[band alignment in G0W0 (on r2SCAN's bands)] Dy₃SbO₃(100) slab [#12] (remark: about 0.5 eV less on a face of like energy; 4f levels left out): barrier for electrons from silicon by G0W0 at the most stable face = 2.59 eV
[band alignment in G0W0 (on r2SCAN's bands)] Dy3NTe3 [P21/c], (11-1) surface (remark: about 0.9 eV less on a face of like energy; 4f levels left out): barrier for electrons from silicon by G0W0 at the most stable face = 0.94 eV